First-principles data

formula, space group, case, method, remark, result
La2FeZnO6, R-3, "neutral O vacancy, 40-atom cell", HSE06, "doubtful: the run may have ended in a false, metastable or unconverged electronic or spin state", net spin moment of the cell 8 μB; largest spin moment on one atom 3.349 μB
Co2 Fe6 N1, I4/mmm, "(101) slab, film thickness 16.5 Å", r2SCAN, -, work function 4.69 eV
Mg1 Se4 Si1 Tl2, I-42m, "(100) slab, film thickness 11.9 Å", TASK, -, electron affinity 4.35 eV
Ag2 Hg1 Se2 Si1 Te2, Aem2, -, r2SCAN+D3(BJ), doubtful: it includes the strain energy of another functional's geometry, energy of formation -0.20 eV per atom
Ga1 Ir1 Rh1 Ti1, I-4m2, "neutral Ga vacancy (V_Ga), 32-atom supercell", MVS, -, density of states within about 0.4 eV of the Fermi level 0.340 states/eV per atom
Ir1 P1 Te1, -, "slab cut parallel to the (100) plane, ~10 Å thick, indexed on the ordered crystal's axes, outermost Te replaced by Se", rMGGAC, -, density of states within about 0.2 eV of the Fermi level 0.303 states/eV per atom
La3Cu, P4/mmm, "Y substituting for La (12-fold site), 1 in 24", r2SCAN, -, density of states within about 0.4 eV of the Fermi level 1.338 states/eV per atom
As1 B1 Ga1 P1, R3m, "neutral B on the As site (B_As), -1.2% biaxial strain in the (0001) plane of the ordered structure, 28-atom supercell, referenced to the pure elements", PBEsol, -, defect formation energy 2.43 eV
Ge2 Si1 Sn1, Pmc2_1, "Sb-for-Sn substitution (Sb_Sn) (site 1 of 2), substituted fraction x = 1/8", optB88-vdW, doubtful: it includes the strain energy of another functional's geometry, substitution energy 0.40 eV
cobalt diselenide, C2/m, "(001) slab, film thickness 8.0 Å", MACE-MPA-0 (machine-learned potential), -, surface energy 0.73 J/m²
Ba1 Na1 Nb2 O6, P4/mmm, -, optB88-vdW, -, density of states within about 0.4 eV of the Fermi level 0.184 states/eV per atom
Hg1 S3 Zn2, -, "slab cut parallel to the (11-20) plane, slab thickness of about 8 Å, surface indexed in the ordered cell", HSE06, -, computed smallest direct gap 2.694 eV
Na2 S3 Se1 Ta2, P3m1, -, PBEsol, -, hole mass (harmonic mean over directions) 0.641 m_e; shear modulus (Hill average) 52.32 GPa; Young's modulus (Hill average) 129.4 GPa; elastic constant C11 175.1 GPa; elastic constant C12 47.99 GPa
Ag3 Au8 Sr1, Cm, "Li-for-Ag substitution (Li_Ag) (next to 4 Ag and 12 Au), 16.7% Li-doped", EV93, -, density of states within about 0.4 eV of the Fermi level 0.279 states/eV per atom
N1 V2 Zn1, P6_3/mmc, "(10-10) slab, film thickness 7.4 Å", AM05, -, work function 3.44 eV
Br3 Cl1 Co4 Se4, P1, -, SCAN+rVV10, doubtful: it includes the strain energy of another functional's geometry, energy of mixing from CoSeBr and CoSeCl in the C2/m structure 1.759 meV/atom